Within r²SCAN+rVV10, monoclinic LuO6Pb2Sb (#5) is found to have a density of 9.60 g/cm³ and a cohesive energy of 5.19 eV/atom.
rhombohedral Bi2Ga3Ni2 (#166) was studied in DFT (PBE), where its magnetic moment equals 0.00 μB per atom.
Within DFT (r2SCAN), monoclinic Co7Hf2 (#12) (spin polarization neglected) is found to have a formation energy of 0.03 eV per atom.
tetragonal FeO6Pb2V (#123) was studied in r²SCAN+U, where its largest atomic moment equals 3.83 μB, its magnetisation equals 0.00 T, its size of the spin polarisation at Fermi level equals 0.0 % and its lead of parallel spins over the best other order equals -227 meV per magnetic atom.
monoclinic Am2Mo3Si4 (#14) was studied in DFT (r2SCAN), where its largest atomic moment equals 6.00 μB, its magnetisation equals 0.00 T, its size of the spin polarisation at Fermi level equals 0.0 % and its lead of parallel spins over the best other order equals -14 meV per magnetic atom.
orthorhombic CaCdSn (#62) was studied in DFT (PBE), where its density equals 5.51 g/cm³, its cohesive energy equals 2.44 eV/atom and its states at Fermi level equals 0.23 per eV per atom.
tetragonal B2Fe2Th (#139) was studied in DFT (PBEsol), where its magnetic moment equals 0.00 μB per atom.
Within hybrid DFT (HSE06), monoclinic potassium orthomolybdate (#12) is found to have a calculated least direct gap of 6.02 eV.
rhombohedral CoFeO3 (#161) was studied in DFT (r2SCAN), where its calculated least direct gap equals 1.31 eV.
Within DFT (PBE), rhombohedral K2Sn4Sr (#160) is found to have a magnetic moment of 0.00 μB per atom.
Within r²SCAN+U, hexagonal F6MnRb2V (#187) is found to have a formation energy of -3.02 eV per atom.
Within DFT (PBE), Ba2CoWO6 (Fm-3m) is found to have a formation energy of -2.30 eV per atom.